* rutile SnO2 (P42/mnm), Bi on Sn's site, charge 0, spin 1/2, about D2h symmetry, nucleus: Sn with 6 O at 2.05 to 2.08 Å, 3.25 Å from the atom with the most spin, mean of 2 alike: DD-PBE0 on HSE06 geometries (remark: the isotropic part lacks core polarization) isotropic component of the tin-119 hyperfine tensor -145 MHz, ¹¹⁹Sn dipolar hyperfine coupling T (A∥ = a_iso + 2T) 0.93 MHz